- O vacancy with added S near the amorphous SiO2/amorphous InGaZnO4 interface, within non-crystalline InGaZnO4, 0.8 Å from interface no. 1: r2SCAN (remark: one site in one model; a metastable level in HSE06; the glass itself may hold the carrier; includes a wider rearrangement of the stack; the same calculation in HSE06 missed its lab check) transition level above valence band of amorphous InGaZnO4 (+3/+2) 0.74 eV, transition level above valence band of amorphous InGaZnO4 (+2/+1) 1.13 eV
- carbon on the oxygen site with added hydrogen near the interface of a-HfO2 on a-InGaZnO4, within non-crystalline InGaZnO4, 6.7 Å from interface no. 1: HISS (remark: one site in one model; a metastable level in HSE06; the same calculation in HSE06 missed its lab check) transition level above valence band of amorphous InGaZnO4 (0/-1) 2.50 eV